{"formula": "B2 H10 Li1 N2 Na1", "sg": "No. 2", "case": "V_H, on the 2i (0.47, 0.59, 0.62) site", "xc": "DD-RSH-CAM", "remark": "further charges may be stable", "(+1/0) level relative to the valence band maximum [eV]": 5.40, "(+1/0) level's depth below the conduction band minimum [eV]": 2.78, "(0/-1) level relative to the valence band maximum [eV]": 6.76, "(0/-1) level's depth below the conduction band minimum [eV]": 1.42}
{"formula": "La2 S5 Sn1", "sg": "No. 55", "case": "N_S, Wyckoff site 4g, x = 0.19, y = 0.07, z = 0", "xc": "HSE06", "(+1/0) level relative to the valence band maximum [eV]": 0.59, "(+1/0) level's depth below the conduction band minimum [eV]": 0.00}
{"formula": "Ba1 O9 Te1 W2", "sg": "No. 4", "case": "La_Ba", "xc": "HSE06", "remark": "further charges may be stable", "(+1/0) level relative to the valence band maximum [eV]": 3.89, "(+1/0) level's depth below the conduction band minimum [eV]": 0.72}
{"formula": "O14 Pt1 Si2 Sr8", "sg": "No. 5", "case": "V_Pt", "xc": "r2SCAN with HSE06 band edges", "remark": "further charges may be stable", "(0/-2) level relative to the valence band maximum [eV]": 1.46, "(0/-2) level's depth below the conduction band minimum [eV]": 2.57, "(-2/-4) level relative to the valence band maximum [eV]": 1.97, "(-2/-4) level's depth below the conduction band minimum [eV]": 2.06}
{"formula": "ZnO (zinc oxide)", "case": "Sn_Zn–Sn_Zn", "xc": "PBE0", "remark": "Sn_Zn–Sn_Zn(+4) may not be converged", "(+4/+2) level relative to the valence band maximum [eV]": 1.88}
{"formula": "BaGe4O9 (barium tetragermanate)", "sg": "No. 150", "case": "Sb_Ge, Wyckoff site 6g, x = 0.15, y = 0.66, z = 0.59", "xc": "r2SCAN with HSE06 band edges", "remark": "The perfect crystal gains by a distortion that a defect or a carrier set off in another calculation, so it is probably unstable at 0 K, and these numbers are for the undistorted form", "(+1/-1) level relative to the valence band maximum [eV]": 3.74, "(+1/-1) level's depth below the conduction band minimum [eV]": 1.46}
{"formula": "Ge1 Te4 Y4", "sg": "No. 12", "case": "Zr_Y, on the 4i (0.41, 0, 0.09) site", "xc": "r2SCAN+rVV10 with HSE06 band edges", "(+1/0) level relative to the valence band maximum [eV]": 0.17, "(+1/0) level's depth below the conduction band minimum [eV]": 0.01}
{"formula": "Se8 Sn2 Zr3", "sg": "No. 12", "case": "N_Se, on the 4i (0.11, 0, 0.4) site", "xc": "r2SCAN+rVV10 with HSE06 band edges", "(0/-1) level relative to the valence band maximum [eV]": 0.00, "(0/-1) level's depth below the conduction band minimum [eV]": 0.90}
{"formula": "Cd1 Hg1 S2", "sg": "No. 33", "case": "S_Hg", "xc": "DD-RSH-CAM", "(+2/+1) level relative to the valence band maximum [eV]": 0.60, "(+2/+1) level's depth below the conduction band minimum [eV]": 1.09, "(+1/0) level relative to the valence band maximum [eV]": 0.84, "(+1/0) level's depth below the conduction band minimum [eV]": 0.85}
{"formula": "P2O5 (phosphorus pentoxide)", "sg": "No. 43", "case": "V_O, site multiplicity 16, Wyckoff letter b, coordinates 0.08, 0.31, 0.02", "xc": "HSE06", "remark": "further charges may be stable", "(+2/0) level relative to the valence band maximum [eV]": 2.28, "(+2/0) level's depth below the conduction band minimum [eV]": 5.34}
{"formula": "diamond cubic Si", "sg": "Fd-3m", "case": "N on Si's site next to Se on Si's site", "xc": "r2SCAN", "(+1/0) level relative to the valence band maximum [eV]": 0.71}
{"formula": "half-Heusler DyNiBi", "case": "Sn_Bi", "xc": "r2SCAN with HSE06 band edges", "remark": "Its formation energy is below zero at every Fermi level, so either the crystal takes up this defect in bulk, or a competing phase that would limit it isn't listed; 4f levels left out", "(0/-1) level relative to the valence band maximum [eV]": 0.01, "(0/-1) level's depth below the conduction band minimum [eV]": 0.30}